{"compound": "InGaPAs", "space_group": "Pmm2", "method": "r²SCAN", "a [Å]": 4.066, "lattice parameter b [Å]": 4.081, "cell length c [Å]": 11.64}